Simulation summary

Ta3Si2 (P4/mbm), (211) facet by RPBE => RPBE ΔE_ads(*H) -0.84 eV
L12 InAg3, (111) facet by RPBE (remark: relaxed again to a volume 8% larger than its try's) => RPBE ΔE_ads(*H) 0.30 eV